Simulation summary

Li3LaY2Se6 (C2/m) was studied in r²SCAN + SOC, where its SOC-corrected r2SCAN band gap equals 1.98 eV.
Within r²SCAN + SOC, C15H21BrO2 (#4) is found to have a SOC-corrected r2SCAN band gap of 4.22 eV.
Within r²SCAN + SOC, TlSnBr2F (P21/m) is found to have a SOC-corrected r2SCAN band gap of 2.74 eV.
Within r²SCAN + SOC, C9H8BrNO2 (#2) is found to have a SOC-corrected r2SCAN band gap of 1.98 eV.
Within r²SCAN + SOC, CsTlHg2F8 (#10) is found to have a SOC-corrected r2SCAN band gap of 2.30 eV.
Measurements on CuInS2 (tetragonal, I-42d) find a band gap of 1.5 eV (direct). Within r²SCAN + SOC, CuAu-ordered CuInS2 is found to have a SOC-corrected r2SCAN band gap of 0.29 eV.
Within r²SCAN + SOC, Cs2Zn(SO4)2·6H2O (#14) is found to have a SOC-corrected r2SCAN band gap of 5.57 eV.
Within r²SCAN + SOC, RbGaCl4 (#62) is found to have a SOC-corrected r2SCAN band gap of 5.20 eV.
CaAl2F8 (#15) was studied in r²SCAN + SOC, where its SOC-corrected r2SCAN band gap equals 8.39 eV.
Within r²SCAN + SOC, Ra2Ca(BO3)2 (#12) is found to have a SOC-corrected r2SCAN band gap of 4.87 eV.
Li3NbS4 (#217) was studied in r²SCAN + SOC, where its SOC-corrected r2SCAN band gap equals 1.70 eV.
KMg3Pd(AsO4)3 (C2/c) was studied in r²SCAN + SOC, where its SOC-corrected r2SCAN band gap equals 1.52 eV.
Within r²SCAN + SOC, AgSc(CO3)2 (C2/c) is found to have a SOC-corrected r2SCAN band gap of 3.54 eV.
Within r²SCAN + SOC, KLiPbF6 (#163) is found to have a SOC-corrected r2SCAN band gap of 4.46 eV.
Within r²SCAN + SOC, C4H7CdIN2OS2 (#14) is found to have a SOC-corrected r2SCAN band gap of 3.61 eV.
TiTeSe4 (#10) was studied in r²SCAN + SOC, where its SOC-corrected r2SCAN band gap equals 0.18 eV.